{"compound": "Li2MoBr6", "space_group": "R-3", "method": "r2SCAN+U+rVV10", "electron effective mass [m0]": 1.20}
{"compound": "Mg4CrRh5", "space_group": "P4/mmm", "method": "r2SCAN", "cell volume per atom [Å³ per atom]": 14}
{"compound": "RbMo2O2F9", "space_group": "P2/c", "method": "r2SCAN+rVV10", "mdh* [m0]": 22, "Nv at 300 K [cm^-3]": 2.5e+21, "splitting of the top two valence bands [eV]": 0.00}
{"compound": "NbHS2", "space_group": "R3m", "method": "r2SCAN+rVV10", "Nb–H nearest-neighbor distance [Å]": 1.92, "H–S nearest-neighbor distance [Å]": 2.52, "Nb–S nearest-neighbor distance [Å]": 2.52}
{"compound": "MgHgNiF6", "space_group": "P-31c", "method": "r2SCAN+U", "magnetic moment per atom [Bohr magnetons per atom]": 0.0}
{"compound": "Ba2RhC2", "space_group": "P-3m1", "method": "r2SCAN", "N(EF) [per eV per atom]": 0.81}
{"compound": "Ca6TeSe5", "space_group": "C2/m", "method": "r2SCAN+rVV10 shifted to the HSE06 gap", "E_onset (direct absorption, α = 1/μm) [eV]": 3.50, "calculated absorption threshold measured from the band-gap energy [eV]": 0.74, "E_onset (direct absorption, α = 10/μm) [eV]": 3.92, "direct contribution to the absorption coefficient at 589 nm [per μm]": 0.00, "ideal PCE at 0.5 μm absorber thickness (direct transitions only) [%]": 1.1}
{"compound": "RbCaCoCl5", "space_group": "C2/c", "method": "r2SCAN+U+rVV10", "modulus of the calcium nuclear quadrupole coupling e²Qq/h [MHz]": 3.16, "highest zero-field quadrupole resonance frequency of the Ca nuclei [MHz]": 0.674, "cobalt electric field gradient (Vzz) [×10²¹ V/m²]": -1.76, "ηQ(Co)": 0.75, "modulus of the cobalt nuclear quadrupole coupling e²Qq/h [MHz]": 17.8, "highest zero-field quadrupole resonance frequency of the Co nuclei [MHz]": 3.59}